Calculated properties

At the SCAN level, HfPtO$_{4}$ (I4$_{1}$md) shows a hole eff. mass (directional harmonic avg.) of 1.571 m_e.
According to HSE06+D3(BJ), C12H4I4Se2S4 (P-1) (remark: doubtful: the gap is so narrow that the bands may be inverted) has a hole eff. mass (directional harmonic avg.) of 0.885 m_e.
At the PBEsol+D3 level, Mg$_{2}$GeO$_{4}$ (P$\bar{3}$m1) shows a hole eff. mass (directional harmonic avg.) of 4.806 m_e.
According to LAK, AgCuBi$_{2}$O$_{2}$Se$_{2}$ (P$\bar{4}$m2) (remark: doubtful) has a hole eff. mass (directional harmonic avg.) of 1.121 m_e.
At the SCAN+rVV10 level, ScAgHfSe4 (Imma) shows a hole eff. mass (directional harmonic avg.) of 0.300 m_e.
At the optB86b-vdW level, ZnBe$_{2}$S$_{3}$ (Cc) shows a hole eff. mass (directional harmonic avg.) of 0.477 m_e and a median optical excitation energy of 6.886 eV.
At the r2SCAN level, MgCdHg$_{2}$Se$_{4}$ (Pmm2) shows a hole eff. mass (directional harmonic avg.) of 0.191 m_e, a G$_{H}$ of 15.00 GPa, a Young's modulus (Voigt–Reuss–Hill average) of 40.94 GPa, a Poisson's ratio ν$_{H}$ in the Hill approximation of 0.364 and a polycrystalline longitudinal sound velocity of 3.366 km s⁻¹.
According to LDA, In3GaSe3S (Cm) (+1% biaxial strain in the (100) plane) has a hole eff. mass (directional harmonic avg.) of 0.150 m_e.
According to PBEsol, CsCaBiBr$_{6}$ (P$\bar{3}$1m) (remark: doubtful) has a hole eff. mass (directional harmonic avg.) of 1.630 m_e.
According to rVV10, CBrN (P4/nmm) (remark: doubtful) has a hole eff. mass (directional harmonic avg.) of 1.863 m_e.
At the optB86b-vdW level, Ce$_{2}$TiO$_{6}$ (P$\bar{3}$m1) (remark: doubtful) shows a hole eff. mass (directional harmonic avg.) of 1.010 m_e.
At the vdW-DF2 level, BaGa$_{2}$Se$_{4}$ (Cccm) (+2.25% equibiaxial strain in (010)) shows a hole eff. mass (directional harmonic avg.) of 0.604 m_e, a strain energy per atom of 5.353 meV/atom and a mean in-plane stress σ$_{∥}$ (positive = tensile) of 1.171 GPa.
According to PBEsol, Cu4Zn2SiGeS8 (C2) has a hole eff. mass (directional harmonic avg.) of 0.535 m_e.
At the r2SCAN level, CsOsF6 (R-3m) (+0.5% uniaxial strain along [1-100]) (remark: doubtful) shows a hole eff. mass (directional harmonic avg.) of 8.243 m_e.
At the rVV10 level, C$_{14}$H$_{18}$Ag$_{2}$Cl$_{4}$N$_{2}$ (C2/m) (-1.5% equibiaxial strain in (001)) (remark: doubtful: the gap is so narrow that the bands may be inverted) shows a hole eff. mass (directional harmonic avg.) of 2.369 m_e.
At the PBEsol level, Zn6SSe2Te3 (Amm2) shows a hole eff. mass (directional harmonic avg.) of 0.202 m_e, a G$_{H}$ of 26.64 GPa, a Young's modulus (Voigt–Reuss–Hill average) of 69.34 GPa, an ω$_{max}$(Γ) of the simulation cell of 283.1 cm-1, an energy difference ΔE with respect to the Pmm2 ordered configuration of 0.549 meV/atom and a Poisson's ratio ν$_{H}$ in the Hill approximation of 0.301.
At the AM05 level, CuAgSbO3 (Pc) shows a hole eff. mass (directional harmonic avg.) of 2.824 m_e.
At the AM05 level, monoclinic Pb3STeSe (C2/m) (+2.4% biaxial strain parallel to (100)) (remark: doubtful: the gap is so narrow that the bands may be inverted) shows a hole eff. mass (directional harmonic avg.) of 0.146 m_e.
At the AM05 level, In3Al2P4As (R3m) shows a hole eff. mass (directional harmonic avg.) of 0.218 m_e.
At the r2SCAN level, WS$_{3}$ (P2$_{1}$/c) shows a hole eff. mass (directional harmonic avg.) of 1.283 m_e.
According to PBEsol, MgZrRhIn (F$\bar{4}$3m) has a hole eff. mass (directional harmonic avg.) of 0.776 m_e, a G$_{H}$ of 48.58 GPa, a Young's modulus (Voigt–Reuss–Hill average) of 129.2 GPa, an elastic stiffness coefficient c$_{11}$ of 154.1 GPa and an elastic stiffness coefficient c$_{12}$ of 113.2 GPa.
At the r2SCAN level, SrPdO$_{3}$ (P6$_{3}$/mmc) (fixed BaPdO$_{3}$ cell) shows a hole eff. mass (directional harmonic avg.) of 2.293 m_e.
At the r2SCAN level, Be$_{2}$AsN$_{3}$ (Cmc2$_{1}$) shows a hole eff. mass (directional harmonic avg.) of 0.665 m_e.
At the rSCAN level, B$_{5}$AlN$_{4}$P$_{2}$ (R3) (+1% (0001) biaxial strain, out-of-plane dimension fixed) shows a hole eff. mass (directional harmonic avg.) of 0.843 m_e, a strain energy per atom of 3.655 meV/atom and a mean in-plane stress σ$_{∥}$ (positive = tensile) of 6.796 GPa.